Simulation summary

r2SCAN+rVV10 gives HCOOH adsorbed on bare rutile-phase SnO2(110) (coverage 0.78 per nm², intact) (remark: at best metastable, as a reacted form is lower in r2SCAN+rVV10) a surface preparation energy (distortion to the adsorption geometry) of 0.16 eV, an adsorbate deformation energy of 0.12 eV, an interaction energy between the distorted adsorbate and distorted surface of -1.75 eV, a nonlocal correlation contribution to the adsorption energy (dispersion) of -0.21 eV, a zero-point energy change upon adsorption (ΔZPE) of 0.06 eV and a highest harmonic wavenumber of the adsorbate of 3648 cm^-1.

r2SCAN+rVV10 gives ZnEt2 adsorbed on bare AlN(10-10) (coverage 0.59 per nm², intact) (remark: at best metastable, as a reacted form is lower in r2SCAN+rVV10) a surface preparation energy (distortion to the adsorption geometry) of 0.57 eV, an adsorbate deformation energy of 1.59 eV, an interaction energy between the distorted adsorbate and distorted surface of -4.51 eV and a nonlocal correlation contribution to the adsorption energy (dispersion) of -0.48 eV.

r2SCAN+rVV10 gives SiH3Cl adsorbed on a bare anatase TiO2(101) slab (coverage 0.86 per nm², intact) (remark: at best metastable, as a reacted form is lower in r2SCAN+rVV10) a surface preparation energy (distortion to the adsorption geometry) of 0.04 eV, an adsorbate deformation energy of 0.01 eV, an interaction energy between the distorted adsorbate and distorted surface of -0.62 eV, a nonlocal correlation contribution to the adsorption energy (dispersion) of -0.25 eV, a zero-point energy change upon adsorption (ΔZPE) of 0.03 eV and a highest harmonic wavenumber of the adsorbate of 2293 cm^-1.

r2SCAN+rVV10 gives HBr on chlorinated monoclinic HfO2(-111) with 2.3 terminal and 6.9 bridging Cl per nm² (coverage 0.76 per nm², intact) a surface preparation energy (distortion to the adsorption geometry) of 0.01 eV, an adsorbate deformation energy of 0.01 eV, an interaction energy between the distorted adsorbate and distorted surface of -0.30 eV, a nonlocal correlation contribution to the adsorption energy (dispersion) of -0.13 eV, a zero-point energy change upon adsorption (ΔZPE) of 0.03 eV and a highest harmonic wavenumber of the adsorbate of 2391 cm^-1.

r2SCAN+rVV10 gives Al(CH3)3 on mono-H-terminated Ge(100)-2×1 (one H per dimer atom) (coverage 0.78 per nm², intact) a surface preparation energy (distortion to the adsorption geometry) of 0.04 eV, an adsorbate deformation energy of 0.06 eV, an interaction energy between the distorted adsorbate and distorted surface of -0.68 eV and a nonlocal correlation contribution to the adsorption energy (dispersion) of -0.31 eV.

r2SCAN+rVV10 predicts that HexSH adsorbed on TiN(111), with a full layer of O in the places of the next N, and H on one O in three (coverage 0.62 per nm², intact) (remark: an idealized termination) has a surface preparation energy (distortion to the adsorption geometry) of 0.05 eV, an adsorbate deformation energy of 0.02 eV, an interaction energy between the distorted adsorbate and distorted surface of -1.06 eV and a nonlocal correlation contribution to the adsorption energy (dispersion) of -0.54 eV.

r2SCAN+rVV10 predicts that N2H4 adsorbed on bare C54-TiSi2(001) (coverage 0.64 per nm², intact) (remark: the thin slab distorts; the surface is metastable, as it has a lower form) has a surface preparation energy (distortion to the adsorption geometry) of 0.06 eV, an adsorbate deformation energy of 0.12 eV, an interaction energy between the distorted adsorbate and distorted surface of -1.67 eV, a nonlocal correlation contribution to the adsorption energy (dispersion) of -0.20 eV, a zero-point energy change upon adsorption (ΔZPE) of 0.06 eV and a highest harmonic wavenumber of the adsorbate of 3502 cm^-1.

r2SCAN+rVV10 predicts that SiHCl3 adsorbed on bare Mo(110) (coverage 0.89 per nm², intact) (remark: at best metastable, as a reacted form is lower in r2SCAN+rVV10) has a surface preparation energy (distortion to the adsorption geometry) of 0.07 eV, an adsorbate deformation energy of 0.01 eV, an interaction energy between the distorted adsorbate and distorted surface of -0.83 eV, a nonlocal correlation contribution to the adsorption energy (dispersion) of -0.51 eV, a zero-point energy change upon adsorption (ΔZPE) of 0.01 eV and a highest harmonic wavenumber of the adsorbate of 2281 cm^-1.

r2SCAN+rVV10 predicts that H2O on the (0001) face of β-Si3N4 with surface densities of 6.0 nm⁻² Cl and 6.0 nm⁻² NH (coverage 0.67 per nm², intact) (remark: at best metastable, as a reacted form is lower in r2SCAN+rVV10) has a surface preparation energy (distortion to the adsorption geometry) of 0.01 eV, an adsorbate deformation energy of 0.00 eV, an interaction energy between the distorted adsorbate and distorted surface of -0.19 eV, a nonlocal correlation contribution to the adsorption energy (dispersion) of -0.07 eV, a zero-point energy change upon adsorption (ΔZPE) of 0.04 eV and a highest harmonic wavenumber of the adsorbate of 3890 cm^-1.

r2SCAN+rVV10 predicts that Hf(OEt)4 adsorbed on bare Co(0001) (coverage 0.68 per nm², intact) has a surface preparation energy (distortion to the adsorption geometry) of 0.38 eV, an adsorbate deformation energy of 1.57 eV, an interaction energy between the distorted adsorbate and distorted surface of -4.48 eV and a nonlocal correlation contribution to the adsorption energy (dispersion) of -1.21 eV.

r2SCAN+rVV10 predicts that PCl3 adsorbed on α-quartz SiO2(0001) with 9.7 geminal silanols per nm² (coverage 0.70 per nm², intact) has a surface preparation energy (distortion to the adsorption geometry) of 0.01 eV, an adsorbate deformation energy of 0.00 eV, an interaction energy between the distorted adsorbate and distorted surface of -0.37 eV, a nonlocal correlation contribution to the adsorption energy (dispersion) of -0.22 eV, a zero-point energy change upon adsorption (ΔZPE) of 0.01 eV and a highest harmonic wavenumber of the adsorbate of 499 cm^-1.

r2SCAN+rVV10 gives CF2 adsorbed on bare wurtzite ZnO(10-10) (coverage 0.75 per nm², intact) (remark: a bond of the surface opens) a surface preparation energy (distortion to the adsorption geometry) of 1.88 eV, an adsorbate deformation energy of 0.19 eV, an interaction energy between the distorted adsorbate and distorted surface of -4.46 eV, a nonlocal correlation contribution to the adsorption energy (dispersion) of -0.17 eV, a zero-point energy change upon adsorption (ΔZPE) of 0.11 eV and a highest harmonic wavenumber of the adsorbate of 1052 cm^-1.

r2SCAN+rVV10 predicts that thiophene adsorbed on Si0.5Ge0.5(100)-(2×1), with one H on each dimer atom (coverage 0.82 per nm², intact) (remark: one random arrangement of the alloy) has a surface preparation energy (distortion to the adsorption geometry) of 0.01 eV, an adsorbate deformation energy of 0.00 eV, an interaction energy between the distorted adsorbate and distorted surface of -0.32 eV and a nonlocal correlation contribution to the adsorption energy (dispersion) of -0.23 eV.

r2SCAN+rVV10 predicts that CF4 on Si(100)-(2×1) where every dimer carries one OH on one atom and one H on the other, the OH always on the same side of the row (coverage 0.85 per nm², intact) has a surface preparation energy (distortion to the adsorption geometry) of 0.02 eV, an adsorbate deformation energy of 0.00 eV, an interaction energy between the distorted adsorbate and distorted surface of -0.25 eV, a nonlocal correlation contribution to the adsorption energy (dispersion) of -0.16 eV, a zero-point energy change upon adsorption (ΔZPE) of 0.02 eV and a highest harmonic wavenumber of the adsorbate of 1247 cm^-1.

r2SCAN+rVV10 predicts that WF6 adsorbed on a free monolayer of WSe2 (coverage 0.66 per nm², intact) (remark: the gap nearly closes, so it's sensitive to the cell and method) has a surface preparation energy (distortion to the adsorption geometry) of 0.00 eV, an adsorbate deformation energy of 0.00 eV, an interaction energy between the distorted adsorbate and distorted surface of -0.30 eV and a nonlocal correlation contribution to the adsorption energy (dispersion) of -0.23 eV.

r2SCAN+rVV10 gives SiH4 adsorbate on monoclinic ZrO2(001) bearing 7.5 bridging F per nm² from fluorination (coverage 0.93 per nm², intact) a surface preparation energy (distortion to the adsorption geometry) of 0.04 eV, an adsorbate deformation energy of 0.01 eV, an interaction energy between the distorted adsorbate and distorted surface of -0.47 eV, a nonlocal correlation contribution to the adsorption energy (dispersion) of -0.18 eV, a zero-point energy change upon adsorption (ΔZPE) of 0.05 eV and a highest harmonic wavenumber of the adsorbate of 2280 cm^-1.

r2SCAN+rVV10 gives CoCp2 adsorbed on Ir(111), with a quarter layer of O in fcc hollows (2×2) (coverage 0.98 per nm², intact) a surface preparation energy (distortion to the adsorption geometry) of 0.05 eV, an adsorbate deformation energy of 0.20 eV, an interaction energy between the distorted adsorbate and distorted surface of -2.12 eV and a nonlocal correlation contribution to the adsorption energy (dispersion) of -0.66 eV.

r2SCAN+rVV10 predicts that AlMe2Cl adsorbed on GaN(0001), with NH2 on three in four of the top Ga atoms and NH3 on the rest (coverage 0.95 per nm², intact) (remark: the slab has an unscreened polarization field) has a surface preparation energy (distortion to the adsorption geometry) of 0.54 eV, an adsorbate deformation energy of 0.68 eV, an interaction energy between the distorted adsorbate and distorted surface of -2.62 eV and a nonlocal correlation contribution to the adsorption energy (dispersion) of -0.36 eV.

r2SCAN+rVV10 gives AsH3 on Ru(0001) with every fcc hollow filled by H (coverage 0.99 per nm², intact) a surface preparation energy (distortion to the adsorption geometry) of 0.33 eV, an adsorbate deformation energy of 0.11 eV, an interaction energy between the distorted adsorbate and distorted surface of -0.71 eV, a nonlocal correlation contribution to the adsorption energy (dispersion) of -0.27 eV, a zero-point energy change upon adsorption (ΔZPE) of 0.07 eV and a highest harmonic wavenumber of the adsorbate of 2227 cm^-1.

r2SCAN+rVV10 gives WOCl4 adsorbed on bare cubic TaN(100), distorted (coverage 0.65 per nm², intact) (remark: partly dissociated, with a bond stretched by over 18%; distant slab atoms move, so it may depend on the cell's size; the thin slab distorts; the surface is metastable, as it has a lower form) a surface preparation energy (distortion to the adsorption geometry) of 2.68 eV, an adsorbate deformation energy of 5.40 eV, an interaction energy between the distorted adsorbate and distorted surface of -14.76 eV, a nonlocal correlation contribution to the adsorption energy (dispersion) of -0.78 eV, a zero-point energy change upon adsorption (ΔZPE) of 0.03 eV and a highest harmonic wavenumber of the adsorbate of 713 cm^-1.

r2SCAN+rVV10 gives pyrrolidine adsorbed on hydroxylated α-Al2O3(0001), with 15.3 bridging OH per nm² (coverage 0.73 per nm², intact) a surface preparation energy (distortion to the adsorption geometry) of 0.05 eV, an adsorbate deformation energy of 0.02 eV, an interaction energy between the distorted adsorbate and distorted surface of -0.76 eV and a nonlocal correlation contribution to the adsorption energy (dispersion) of -0.30 eV.

r2SCAN+rVV10 predicts that the clean Cu(111) surface with adsorbed ethanol (coverage 1.14 per nm², intact) has a surface preparation energy (distortion to the adsorption geometry) of 0.04 eV, an adsorbate deformation energy of 0.02 eV, an interaction energy between the distorted adsorbate and distorted surface of -0.71 eV and a nonlocal correlation contribution to the adsorption energy (dispersion) of -0.27 eV.

r2SCAN+rVV10 predicts that HNEtMe adsorbed on bare NiSi(010), in the setting Pnma, whose b is the shortest axis (coverage 0.89 per nm², intact) (remark: the thin slab distorts; the surface is metastable, as it has a lower form) has a surface preparation energy (distortion to the adsorption geometry) of 0.04 eV, an adsorbate deformation energy of 0.13 eV, an interaction energy between the distorted adsorbate and distorted surface of -1.97 eV and a nonlocal correlation contribution to the adsorption energy (dispersion) of -0.39 eV.

r2SCAN+rVV10 predicts that HNMe2 adsorbed on 4H-SiC(0001), with one H on each top Si atom (coverage 1.02 per nm², intact) has a surface preparation energy (distortion to the adsorption geometry) of 0.00 eV, an adsorbate deformation energy of 0.00 eV, an interaction energy between the distorted adsorbate and distorted surface of -0.25 eV and a nonlocal correlation contribution to the adsorption energy (dispersion) of -0.18 eV.